| Compound | Space group | Method | σ_abs/V for a small spherical nanoparticle in water at λ = 400–700 nm [μm²/μm³] | σ_abs/V for a small spherical nanoparticle in water at λ = 700–1350 nm [μm²/μm³] |
|---|---|---|---|---|
| Ba₂Pd₃CuGa₄ | P4̄m2 | r2SCAN meta-GGA | 31 | 4.5 |
| Ca₃ZnAl | Cmcm | r2SCAN meta-GGA | 35 | 5.9 |
| ZnGaAl₅ | P4/mmm | r2SCAN meta-GGA | 4.4 | 1.4 |
| Sr₂PtScO₆ | Fm3̄m | r2SCAN meta-GGA | 2.6 | 2.7 |
| Co₄Cu | I4/m | r2SCAN meta-GGA | 14 | 3.6 |
| LaIr₅Si₂ | Immm | r2SCAN meta-GGA | 15 | 5.0 |
| YSc2Pd4Ga | R-3m | r2SCAN meta-GGA | 24 | 6.5 |
| Hf₂Zr₃Al | Pmc2₁ | r2SCAN meta-GGA | 13 | 3.7 |